crystal, space group, system, functional, remark, result
gas-phase reaction Mo(MeCp)(CO)2(NO) + SiH(OSiH3)3 → MoH(CO)2(NO) + Si(OSiH3)3(cyclo[C(CH3)CHCHCHCH]), -, second reactant: a molecular model of a hydride; surface modeled: silica, ωB97M-V//ωB97X-D3(BJ), not checked against measurements; the saddle lies below the separated products, 298 K activation enthalpy for the singlet channel measured from the separated-reactant asymptote 213.6 kJ mol⁻¹
c-boron nitride, -, "O_N–S_N complex, charge +1, spin 1/2, about Cs symmetry, nucleus: B with 2 N at 1.47 Å and 1 S at 1.70 Å, with the most spin", DD-PBE0 on HSE06 geometries, this charge is never the stable one, isotropic ¹¹B hyperfine coupling constant 59.8 MHz; dipolar hyperfine coupling T of ¹¹B (A∥ = a_iso + 2T) 38.2 MHz; e²qQ/h for ¹¹B -0.88 MHz; Voronoi spin population of the atom 0.447 electrons
"SiH₂SiH(a) → SiH₂(a) + SiH(a), CoSi₂(110), Co/Si termination", -, -, harmonic transition-state theory on RPBE//rev-vdW-DF2, "the barrier may be far too high, as the path may not begin at the reactant's lowest pose; no saddle, as the path falls straight to the products", "200 °C forward rate constant, log10(k/s⁻¹) 5.6; 300 °C forward rate constant, log10(k/s⁻¹) 7.0; 400 °C forward rate constant, log10(k/s⁻¹) 7.9; log10 kb (s⁻¹ per site, unit coverages) at 300 °C 6.6"
surface-fluorinated monoclinic HfO₂(001) bearing 7.6 bridging fluorine atoms per square nanometer, -, "surface Hf atom (bonded to 4 O and 2 F, and to Cl of the adsorbate; 1.1 Å below the adsorbate-free surface's top heavy atom) beside intact adsorbed Cl2, adsorption density 0.95 nm⁻²", r²SCAN+rVV10, "one of several forms of this termination; the surface is metastable, as it has a lower form", minimum Hf–O bond length 1.95 Å; maximum bond distance r_max(Hf–O) 2.20 Å; minimum Hf–F bond length 2.10 Å; maximum bond distance r_max(Hf–F) 2.13 Å; distance from surface Hf to the bonded Cl atom of the adsorbate 2.74 Å
tantalum disilicide, P6₂22, "C40, tension ∥ [0001], all other σij = 0", RPBE, not checked against measurements; in r2SCAN an instability sets in before the peak, ε_eng at peak tensile stress 20 %
α-quartz SiO₂(101̄0) with 7.6 vicinal silanols per 100 Å², -, "etch step (*O)3Si(OH) + HCl(g) → (*O)2SiCl(OH) + *OH (HCl breaking the Si-O back bond), 1.31 nm² supercell", r²SCAN+rVV10, -, change in outward dipole moment per cell from the initial surface to the adsorbed products -0.07 e Å
amorphous InGaZnO₄ generated with a cooling rate of 270 K/ps, -, "Zn atom (bonded to 4 O; 3.18 Å from the defect) at interstitial H (charge +1; as a hydroxyl; nearest metals Zn at 2.3 Å, Zn at 2.6 Å, In at 2.7 Å, Ga at 2.7 Å and Zn at 2.7 Å)", HSE06 on r²SCAN geometries, such values missed their lab check; a learned potential made the glass, ⁶⁷Zn quadrupolar coupling constant C_Q 26.4 MHz
W(110) (clean surface), -, "Ti atom (bonded to 4 N) of intact adsorbed Ti(NMe2)4, adsorption density 0.88 nm⁻²", r²SCAN ΔSCF on r²SCAN+rVV10 geometries, "not checked against measurements; at best metastable, as a reacted form is lower; less sure for a transition metal in a compound", "core-level Ti 2p3/2 binding-energy shift (relative to Ti bonded to 4 N in gaseous Ti(NMe2)4, after adding the adsorbate-free surface's work function) -0.89 eV; initial-state part of the Ti 2p3/2 shift (relative to Ti bonded to 4 N in gaseous Ti(NMe2)4, after adding the adsorbate-free surface's work function) 2.01 eV; final-state (screening) part of the Ti 2p3/2 shift (relative to Ti bonded to 4 N in gaseous Ti(NMe2)4, after adding the adsorbate-free surface's work function) -2.90 eV"
CuAu-I Ga₀.₅Al₀.₅As, -, "Fe_Al, atomically ordered alloy", HSE06 hybrid DFT, this method missed its lab check on levels, "E_ZPL (electron capture, initial charge 0) 1.27 eV"
N in-diffusion at Ru(101̄5) (stepped surface), -, "weakest-bound atom of a 4.9 atoms/nm² N adlayer (5 per supercell), from its preferred adsorption site to its preferred subsurface site in the top 2.15 Å, others still adsorbed", r²SCAN+rVV10 on rescaled rev-vdW-DF2 geometries, not checked against measurements; a lower route may have been missed, overall activation barrier Ea (not ZPE-corrected) 1.74 eV
regular As-As bond with added NH near the interface of Al2O3 on As-terminated In0.5Ga0.5As(001), -, "1.2 Å into the In₀.₅Ga₀.₅As from its upper (001) interface with Al₂O₃, arsenic-terminated (interface 1)", HSE06 hybrid DFT, one site in one model; a lower structure may be missing; includes a wider rearrangement of the stack; not checked against measurements, "energy of the passivation reaction with N₂ and H₂ molecules as atom reservoirs, Fermi level at the mid-gap of In₀.₅Ga₀.₅As, exothermic < 0 0.05 eV; passivation reaction energy (negative if exothermic) from NH3, releasing H2 (Fermi level at mid-gap of In0.5Ga0.5As) 1.16 eV"
β-Si3N4(10-10) with 4.5 NH2 and 4.5 NH per nm², -, "surface N atom (bonded to 2 H and Si, and to Si of the adsorbate; donating an H bond to N; level with the adsorbate-free surface's top heavy atom; one of 2 alike) beside intact adsorbed SiCl4, coverage 0.76 per nm²", r²SCAN on r²SCAN+rVV10 geometries, -, ground-state Bader charge of N -1.76 e; q_Bader(N) with the core hole (hole charge included) -1.58 e; peak-to-peak variation of the initial-state nitrogen 1s shift among like atoms 0.18 eV
reaction MoHCp(CO)3* → MoH(CO)3* + (Cp)* on Mo(110) precovered with 9.1 CO per nm², -, 1.75 nm² surface supercell, RPBE//rev-vdW-DF2, "only an estimate, as no saddle converged; the clean surface's value is doubtful", "transition-state destabilization relative to the clean surface, both energies referenced to the gas (positive = less stable) 3.87 eV"
"initially bare ZrN(100), after adsorbing 1.2 S per nm²", -, "reaction H2S(g) → S(surface) + H2(g), 0.84 nm² cell", r²SCAN+rVV10, not checked against measurements, average reaction energy from zero to this coverage -1.85 eV
(100)-oriented silicon with 13.5 × 10¹⁴ fluorine atoms/cm² added to its bare p(2×2) asymmetric-dimer surface, -, "one impact of a neutral 25 eV Ne atom, normal impact, in-plane distance from the aim point 0.72 Å for F (height 1.0 Å) and 1.81 Å for Si (depth 0.2 Å), sample at 0 K, depths referenced to the topmost host atom, negative outward", r²SCAN molecular dynamics, "one trajectory, not a mean", potential energy gain after 188.3 fs 10.99 eV; potential energy gain after 482.3 fs 6.62 eV
"Sc- and W-codoped o-ZrO₂ (Pca2₁), Sc at 12.5% and W at 6.25% of the cation sublattice", -, "no applied stress, random alloy modelled by one Zr₂₆Sc₄W₂O₆₄ SQS, single-domain, axis convention: 1 the longest axis, 3 parallel to P on the fluorite-referenced branch", r²SCAN+rVV10, not checked against measurements, "d33 piezoelectric coefficient -2.9 pm/V; d31 piezoelectric coefficient -5.4 pm/V; d32 piezoelectric coefficient -3.3 pm/V; d15 piezoelectric coefficient -5.3 pm/V; d24 piezoelectric coefficient 7.7 pm/V; effective piezoelectric coefficient d33,f of a clamped film along c -5.29 pm/V"
Y₂Si₂O₇ glass, -, "one Kr atom, at one cell's bottleneck, in a ring of 2 Y, 5 Si and 7 O atoms, centred 1.41 Å from the nearest atom of the undisturbed glass, closest contact Kr to O 2.57 Å", r²SCAN on r²SCAN+rVV10 geometries, not checked against measurements; a learned potential made the glass; bonds of the glass change; a lower path may be missing, "percolation barrier for permeation through the glass, measured from the free gas 4.33 eV; energy barrier for diffusion along the easiest path through the glass (highest point minus lowest-energy site) 3.13 eV"
an isolated pair of neutral Ta and Pb atoms, -, "lowest electronic state found, head-on collision, by centre-of-mass energy", scalar-relativistic LDA, not checked against measurements, closest-approach distance at 300 eV 1.026 Å; closest-approach distance at 1000 eV 0.781 Å; closest-approach distance at 3000 eV 0.590 Å
the gas-phase ligand exchange Ta(CH3)Cl4 + Al(CH3)3 → Ta(CH3)2Cl3 + Al(CH3)2Cl, -, -, ωB97X-D3(BJ), -, newly formed Ta–C bond distance in product 1 2.14 Å; Mayer bond order of the new Ta-C bond in the first product 1.11; Hirshfeld stockholder charge on the first product's tantalum atom 0.65 e; Al-Cl bond length in the second product (bond formed by the reaction) 2.11 Å; MBO of the newly formed Al–Cl bond in product 2 1.14; Hirshfeld charge of the aluminum atom in the second product 0.58 e
"C dangling bond (backed by three C, a C on a Si site of the top layer) with B in place of the C near the interface of SiO2 on the polar faces of 4H-SiC (model 4)", -, "in the 4H-SiC, 1.1 Å away from interface 1 with SiO₂, Si face (0001)", HSE06 hybrid DFT, one site in one model; shallow levels aren't counted, lowest-energy charge state throughout the 4H-SiC gap 0.00 e
"freestanding Hf₀.₅Zr₀.₅O₂ membrane with (112) faces and 8 cation layers, derived from the tetragonal P42/nmc polymorph", -, "orientation given in the axes of a 3.6 × 3.6 × 5.2 Å cell, Hf planes alternating with Zr planes, 3 HF per surface, in-plane cell area 37 Å²", r²SCAN+rVV10, not checked against measurements; it may have no barrier to the lower form; sensitive to the arrangement of H; only metastable; the k-mesh can miss a band edge, bulk-referenced electron affinity (average of the two surfaces) 2.40 eV
the gas-phase ligand exchange Si(CH3)3(N(CH3)2) + GeH4 → SiH(CH3)3 + GeH3N(CH3)2, -, -, transition-state theory with Eckart tunneling on ωB97M-V//ωB97X-D3(BJ), not checked against measurements, log10 of the per-collision reaction probability at 100 °C in the high-pressure limit -29.3; log10 of the per-collision reaction probability at 200 °C in the high-pressure limit -24.3; log10 of the per-collision reaction probability at 300 °C in the high-pressure limit -21.0; log10 of the per-collision reaction probability at 400 °C in the high-pressure limit -18.6
a-Al₂O₃ with OH coverage of 7.2 nm⁻², -, "N atom (in C12H33N4Zr; bonded to 2 C and Zr; one of 3 alike) of reacted Zr(NEtMe)4 (turned into C12H33N4Zr (with H from the slab, on O)), adsorption density 0.45 nm⁻²", HSE06 ΔSCF on r²SCAN+rVV10 geometries, "not checked against measurements; one small patch, and a learned potential made the glass; the surface is metastable, as it has a lower form; other products may be lower", N 1s core-level shift with respect to N bound to 2 C and Zr in gaseous Zr(NEtMe)4 0.23 eV
bare Au(111), -, "band of the antisymmetric deformation of CH3 bonded to N (4 modes per cell) at the reacting site after the step SiMe3(NMe2) → SiMe3* + NMe2*, 1.2 nm² cell", DFT (PBEsol), not checked against measurements; the real surface's full reconstruction is left out; the product may have lower forms, per-cell infrared absorption intensity for light polarized normal to the surface 2.9 km/mol